DFT results

We ran HSE06@PBE on In3Ga5TeSe7 in Cm (+2.4% biaxial strain in the (100) plane, other dimensions held) and found that its calculated E_g^dir is 0.596 eV.
We ran PW91 on alpha-tungstia in P4/nmm (+1.5% uniaxial strain along [001]) (remark: doubtful) and found that its directionally averaged hole effective mass (harmonic mean) is 1.634 m₀.
We ran PET-OMat-S (machine-learned potential) on Sr3CrN3 in P6_3/m (+1% uniaxial strain along [1-100]) and found that its V/N is 20.4 Å3/atom.
We ran r2SCAN on TiTaCoAl3 in Amm2 (+2.25% biaxial strain in the (010) plane) and found that its maximum first-shell bond length around tantalum is 3.056 Å and its out-of-plane strain ε_⊥ for the (010) orientation is -2.196 %.